Calculated properties

- W2Si (I4/mcm): r2SCAN bulk modulus K 299 GPa
- MnSi$_2$B$_2$O$_8$ (P-3c1): r2SCAN+U bulk modulus K 147 GPa